compound	space group	system	theory	remark	density of states N(E) averaged over approximately EF ± 0.4 eV [states/eV per atom]
TaNi₅	F4̄3m, cubic	substitutional Cu impurity at the Ni site (Cu_Ni) (16-fold site), 1/20 substitution	WC	-	0.795
Y2Ni4CuAs3	P-4m2	neutral As vacancy (4-fold site), 30-atom cell	r2SCAN	doubtful: the average over energy may be far from the value at the Fermi level itself, and can even change the other way	0.634